Calculated properties

According to r2SCAN, ScIrAl2 (space group Cmcm) has a total DOS at the Fermi energy calculated with SOC of 0.54 per eV per atom and a SOC-corrected cohesive energy of 5.30 eV/atom.